Simulation summary

Formula, System, Method, Remark, "E_a,rev (from separately adsorbed products) [eV]", Energy of the activated complex relative to the reactant in the gas phase [eV]
the reaction SiH3CH3* → SiH2CH3* + H* on Ni/Si-terminated NiSi(111) precovered with 1.3 iPr-amd per nm², "1.54 nm² cell, iPr-amd: N,N'-diisopropylacetamidinate", r2SCAN+rVV10//rev-vdW-DF2, "the same calculation in rev-vdW-DF2 missed its lab check on clean surfaces' barriers; only an estimate, as no saddle converged", 1.30, -0.37